Calculated properties

With HSE06, we obtain for InGe₂ (I4/mmm, no. 139) (remark: doubtful: it relaxed to a cell whose proportions differ from the given one's by over 8%) a calculated bandgap energy of 0.0 eV.